Calculated properties

Calculations on C5H8F4N2O in No. 15 (-0.75% biaxial strain parallel to (001)) with DD-r2SCANH yield a theoretical minimum direct energy gap of 9.372 eV.
With rVV10, we obtain for C16H10ZnN4O2 in No. 2 a theoretical minimum direct energy gap of 2.404 eV.
Calculations on silver telluride (Ag2Te3) in No. 43 ([001], [100] shear strain component = +3.6%) with MGGAC yield a theoretical minimum direct energy gap of 0.816 eV.
With HSE06, we obtain for Hf6N6TeS2 in P-31m a theoretical minimum direct energy gap of 1.431 eV, a G_Hill of 85.80 GPa, an isotropic Young's modulus in the Voigt–Reuss–Hill (VRH) scheme of 219.8 GPa, a second-order elastic constant C11 of 289.9 GPa, a second-order elastic constant C12 of 139.9 GPa and a second-order elastic constant C13 of 93.71 GPa.
Calculations on C3ClN in No. 11 (pressure: 4.5 GPa) with GLLB-SC yield a theoretical minimum direct energy gap of 5.065 eV.
Calculations on ordered Mg0.5Hg0.5Te in No. 31 (+0.75% axial strain in the [010] direction) with TPSSh yield a theoretical minimum direct energy gap of 1.278 eV.
Calculations on LiCN in No. 62 ([001], [010] shear strain component = +2.4%) with HSE06 yield a theoretical minimum direct energy gap of 7.401 eV, an energy difference ΔE with respect to the unstrained lattice of 0.105 meV atom⁻¹ and a shearing stress (τ) of 0.088 GPa.
With r2SCAN, we obtain for NaCaLuF6 in P3 a theoretical minimum direct energy gap of 8.197 eV.